Computed values

## zinc beryllium sulfide (Zn3Be2S5) in Cm, #8
the study of doping limits (r2SCAN, against HSE06's band edges) results
p-type Fermi-level pinning energy above the valence-band maximum: -0.28 eV
n-type doping limit (E_CBM − EF): 0.78 eV

## potassium copper oxide (KCuO) in Cmcm, #63
the study of doping limits (r2SCAN, against HSE06's band edges) results
p-type Fermi-level pinning energy above the valence-band maximum: -0.71 eV
n-type doping limit (E_CBM − EF): 0.32 eV